{"compound": "an NbOI2-type monolayer of NbOCl2", "system": "at +4% strain along the metal-oxygen chain axis with the other axis held, relaxed from a polar start", "method": "r²SCAN+rVV10", "remark": "not checked against measurements", "2D stress along the metal-oxygen chain axis (positive if tensile) [N/m]": 3.25, "2D stress along the halogen-bridged axis (positive if tensile) [N/m]": 0.23}